At the DD-RSH-CAM level, ordered MgS₀.₆Te₀.₄ (Imm2) shows a theoretical band gap Eg of 3.23 eV. According to r2SCAN, MgSn₃S₂Se₂ (R3̄m) has a theoretical band gap Eg of 0.00 eV. According to HSE06, ZrCoZnIn (F4̄3m) has a theoretical band gap Eg of 0.17 eV. At the HSE06@PBE level, Ca₂PBr (R3̄m) (constrained to the Ca₂PI lattice) shows a theoretical band gap Eg of 2.56 eV.